First-principles data

Ge3 Ir1 Sc3 in Pnma, #62, Mössbauer hyperfine parameters of 193Ir by r²SCAN => quadrupole splitting (Ir) -0.96 mm/s, field gradient Vzz (Ir) -6.00 ×10²¹ V/m², field gradient's asymmetry (Ir) 0.45
film of tetragonal BiOI(001) on cubic ZnSe(100) by r2SCAN+rVV10 with HSE06 band edges (remark: this method missed its lab check) => conduction offset (film less substrate) -2.13 eV
Ga3 N3 O1 Zn1 in P1, #1, Al_{Zn} defect, site 1a at 0.49 0.5 0.5 by r2SCAN with HSE06 band edges (remark: further charges may be stable) => transition level above valence band (+1/0) 2.58 eV
orthorhombic scandium molybdate, positive charge carriers (holes) by r2SCAN + spin-orbit coupling (remark: The holes are so heavy that they may hop rather than move in bands, which the calculation assumes) => highest power factor over relaxation time (600 K) 7.7 ×10¹⁰ W/(m K² s), highest power factor over relaxation time (900 K) 8.2 ×10¹⁰ W/(m K² s)
Ni3 Si1 W2 in P63/mmc, #194 by r2SCAN + spin-orbit coupling => magnetic anisotropy constant -1.18 MJ/m³, magnetic anisotropy energy -0.18 meV per magnetic atom
pseudo-hollandite TlCr5S8 by r²SCAN => Neel temperature 100 K, Curie Weiss temperature -23 K; vs measured: Néel temperature = 82 K (powder, magnetic susceptibility), Curie-Weiss temperature = -208 K (powder, magnetic susceptibility)
Cu1 O4 V1 in Imma, #74 by GW (G0W0 from r2SCAN) => calculated least direct gap 1.68 eV, calculated band gap with spin-orbit coupling 1.28 eV, calculated least direct gap with spin-orbit coupling 1.68 eV
Ba5 P3 in P63/mcm, #193 by HSE => calculated least direct gap 0.87 eV